## rhombohedral LiNbS3 (R3c)
GGA-PBE results
lattice parameter a: 6.319 angstrom
c lattice constant: 17.02 angstrom
calculated density: 3.319 g/cm^3
mean NN distance: 2.362 angstrom